The (110) surface of Tl2Si2O7 (C2/m) was studied in r²SCAN, where its IP equals 7.41 eV.
Within r²SCAN, a (211) slab of Ni4 V1 Zr1 (#216) is found to have a surface formation energy of 2.40 J/m^2.
Within r²SCAN, Be1 Bi1 O5 P1 (#14) is found to have an atomic volume of 11.6 A^3/atom.
The (010) surface of Ni2GeP (Pbca) was studied in the study of adsorption in HSE06+D4 (starting from r2SCAN's structures), where its Cl adsorption energy (HSE06+D4) equals -1.19 eV, its adsorption energy E_ads of OH calculated using HSE06 with the D4 dispersion correction equals -0.53 eV and its HSE06+D4 adsorption energy difference ΔE_Cl* − ΔE_OH* equals -0.66 eV.
Within RPBE against the same mixture relaxed again, As4 Ba2 La5 S3 (#139) (compare: mixture) is found to have an E_RPBE(compound) − E_RPBE(competing-phase mixture) of 39 meV atom⁻¹.
Within GGA-PBEsol, a (001) slab of N4 Ti5 (#87) is found to have a surface formation energy of 1.63 J/m^2.
Be2 C1 O4 (#148) was studied in HSE, where its calculated smallest direct gap equals 9.37 eV.
Within r2SCAN+D4, Al1 Se19 Ta9 (#8) (remark: the magnetic order is undecided) is found to have a net spin moment of 0.00 μB/atom.
Within r²SCAN, Er1 Ni4 P2 (#136) is found to have an enthalpy of formation of -0.88 eV per atom.
Cs2 Hf1 Se3 (#12) was studied in r2SCAN+rVV10, where its enthalpy of formation equals -1.54 eV per atom.
LiMgCd3Zn3InS9 (Pm) was studied in HSE, where its calculated E_gap equals 2.58 eV.
Ag1 O4 Ru2 (#62) was studied in r²SCAN, where its maximum local magnetic moment equals 0.83 μB, its magnetic polarization J equals 0.00 T, its magnitude of the spin polarisation P at the Fermi energy equals 0.00 % and its energy advantage of parallel spin alignment over the best alternative arrangement equals -18 meV per magnetic atom.